{"formula": "Ta4WGeB2", "sg": "I4/mcm, no. 140", "xc": "r²SCAN", "total magnetic moment per atom [μ_B/atom]": 0.0}
{"formula": "RaPdSi", "sg": "P213", "case": "(100) surface", "xc": "PBEsol", "γ_surf [J m-2]": 0.9}
{"formula": "Cs4HfSeS3", "sg": "P-43n, no. 218", "xc": "derived from HSE06, and from the study of self-trapping (r²SCAN+rVV10, with the carrier's self-interaction removed), with any spin-orbit correction", "calculated separation of the self-trapped hole level from the CBM (any SOC correction included in the gap) [eV]": 2.99}
{"formula": "HfMoN3", "sg": "Cmcm, no. 63", "xc": "r²SCAN", "bulk modulus K [GPa]": 299}
{"formula": "ScTaO4", "sg": "I41md", "xc": "r²SCAN for the defects, against the other code's G0W0 band edges", "p-type pinning energy E_pin(p) − E_VBM(G₀W₀) [eV]": 2.19, "depth of the n-type pinning level below the G₀W₀ quasiparticle CBM [eV]": 0.56}
{"formula": "ThGa3", "sg": "P63/mmc, no. 194", "xc": "r²SCAN", "total magnetic moment per atom [μ_B/atom]": 0.0}
{"formula": "Tl2WO4", "sg": "P212121", "case": "(111) surface", "xc": "r²SCAN+rVV10", "γ_surf [J m-2]": 0.4}
{"formula": "Ba2Cu2ThSe5", "sg": "C2/m, no. 12", "xc": "HSE06", "calculated lowest direct bandgap [eV]": 1.67, "calculated fundamental gap including spin–orbit effects [eV]": 1.49, "ρ_calc [g/cm3]": 6.33, "formation energy with respect to competing phases [meV per atom]": -17}
{"formula": "Ni13Ir2O16", "sg": "R-3m", "xc": "r²SCAN+U", "ρ_calc [g/cm3]": 7.79, "formation energy with respect to competing phases [meV per atom]": 100}
{"formula": "Sr2HfO4", "sg": "Pbam, no. 55", "case": "(111) surface plane", "xc": "r²SCAN", "ionization potential (IP) [eV]": 4.2}
{"formula": "NbMoS", "sg": "P4/nmm, no. 129", "xc": "HSE06", "calculated bandgap [eV]": 0.0}
{"formula": "PtGeSe", "sg": "P213", "case": "(100) surface", "xc": "r²SCAN", "ionization potential (IP) [eV]": 5.4}
{"formula": "Gd2SiO5", "sg": "P21/c", "xc": "r²SCAN", "particle elongation (Gibbs–Wulff construction)": 1.07, "flatness of the equilibrium crystal habit": 1.16, "surface area fraction of the dominant form on the equilibrium crystal shape [%]": 30, "area-weighted mean surface energy from the Wulff construction [J m-2]": 0.95, "formation energy of a 5 nm nanoparticle [eV per atom]": -3.464, "Wadell sphericity of the Wulff polyhedron": 0.87}
{"formula": "Ti16V7SiO40", "sg": "P-1, no. 2", "xc": "r²SCAN+U", "total magnetic moment per atom [μ_B/atom]": 0.4}
{"formula": "ordered Co3Ge0.5Si0.5", "sg": "R-3m, no. 166", "xc": "r²SCAN", "ρ_calc [g/cm3]": 8.60, "formation energy with respect to competing phases [meV per atom]": 19, "cohesive energy of the solid [eV per atom]": 4.74, "DOS(E_F) [per eV per atom]": 0.73}
{"formula": "Cd4Te2SeS", "sg": "I-4, no. 82", "xc": "r²SCAN+rVV10", "shear modulus G [GPa]": 14, "Young's modulus E [GPa]": 40}
{"formula": "NiB36N36", "sg": "C2/m, no. 12", "xc": "r²SCAN+rVV10", "total magnetic moment per atom [μ_B/atom]": 0.0}
{"formula": "Rb2Ir2Pt2GeSiAs2", "sg": "C2", "xc": "PBEsol", "V/N [Å³/atom]": 22}
{"formula": "HfRuIrIn", "sg": "F-43m, no. 216", "case": "(111) surface plane", "xc": "PBEsol", "γ_surf [J m-2]": 2.6}
{"formula": "Ba13In14OSe12", "sg": "Cm, no. 8", "xc": "r²SCAN+rVV10", "ρ_calc [g/cm3]": 5.59, "formation energy with respect to competing phases [meV per atom]": 46, "cohesive energy of the solid [eV per atom]": 4.07, "DOS(E_F) [per eV per atom]": 0.15}
{"formula": "cristobalite-type boron arsenate", "sg": "I-4, no. 82", "xc": "HSE06", "calculated bandgap [eV]": 6.9}
{"formula": "CsPdRh2Te6", "sg": "P-31m, no. 162", "xc": "r²SCAN", "ρ_calc [g/cm3]": 6.76, "formation energy with respect to competing phases [meV per atom]": 54, "cohesive energy of the solid [eV per atom]": 3.47, "DOS(E_F) [per eV per atom]": 0.39}
{"formula": "Mn7W(PO4)12", "sg": "P1", "xc": "r²SCAN", "particle elongation (Gibbs–Wulff construction)": 1.14, "flatness of the equilibrium crystal habit": 1.24, "surface area fraction of the dominant form on the equilibrium crystal shape [%]": 35, "area-weighted mean surface energy from the Wulff construction [J m-2]": 0.89, "formation energy of a 5 nm nanoparticle [eV per atom]": -2.049, "Wadell sphericity of the Wulff polyhedron": 0.89}
{"formula": "Ni3ZnGaAl", "sg": "P3m1", "case": "(11-20) surface", "xc": "RPBE", "remark": "on (11−20), next to Al and Ni", "E_ads(dissociated H2, adjacent fragments, RPBE) [eV]": -0.49}